First-principles data

tetragonal ErTaO4 (#119)
functional: MACE-MPA-0 (machine-learned potential)
arithmetic mean of the Voigt and Reuss shear moduli: 49.20 GPa
VRH-averaged elastic modulus E: 134.4 GPa
C11: 310.4 GPa
C12: 97.28 GPa
C13: 124.2 GPa
C33: 210.3 GPa